{"compound": "Li2Te2O5", "space_group": "Pccn", "method": "r2SCAN", "mean electron effective mass [m_e]": 2.60}
{"compound": "Al2BRu2Sr", "space_group": "No. 123", "method": "r2SCAN", "formation energy [eV/atom]": -0.52}
{"compound": "Fe2MgO6Y", "space_group": "No. 1", "method": "HSE06", "theoretical least direct gap [eV]": 1.63}
{"compound": "Mg3In2Bi", "space_group": "P4/mmm", "method": "r2SCAN", "resistivity times mean free path along worst axis [×10⁻¹⁶ Ω m²]": 12.6}